Zn4Ru4MgLi3 (Cm, No. 8) by r²SCAN -> bulk modulus 123 GPa
Hg2BeSSe2 (Cmc21, No. 36) by PET-MAD-S 1.6 (machine-learned potential) -> bulk modulus 60 GPa
C5H4Br2OS2 (C2/c) by r2SCAN+D3(BJ) -> bulk modulus 12 GPa
Al2CoW2Nb (Pmma, No. 51) by GGA-PBEsol -> bulk modulus 206 GPa
Bi2CuLiO2S2 (P-4m2, No. 115) by MACE-MPA-0+D3(BJ) (machine-learned potential) -> bulk modulus 77 GPa
CuAg6 (R-3, No. 148) by MACE-MPA-0 (machine-learned potential) -> bulk modulus 87 GPa
Sc3CP (Cmcm) by PET-OMAD-S (machine-learned potential) -> bulk modulus 106 GPa
NbRh4Al (F-43m), on the lattice of NbCo4Al by GGA-PBEsol -> bulk modulus 636 GPa
CaAuZn2Ge (I4mm) by r²SCAN -> bulk modulus 79 GPa
BeMg3SeTe3 (Amm2) by GGA-PBEsol -> bulk modulus 44 GPa
CoLiNa2H6 (Fm-3m, No. 225) by PET-OMat-S (machine-learned potential) -> bulk modulus 40 GPa
GaNb3C2 (P63/mmc, No. 194) by GGA-PBEsol -> bulk modulus 221 GPa
Fe2PbCl6 (P-31m, No. 162) by MACE-MPA-0 (machine-learned potential) -> bulk modulus 36 GPa
Ga2In6N (Fm-3m, No. 225) by MACE-MPA-0 (machine-learned potential) (remark: doubtful: the cell is unstable against strain in DFT) -> bulk modulus 39 GPa
SnAu2Ni5 (I4/mmm, No. 139) by SevenNet-0 (machine-learned potential) -> bulk modulus 147 GPa
SnSe3 (P4/nmm, No. 129) by PET-OMat-S (machine-learned potential) -> bulk modulus 37 GPa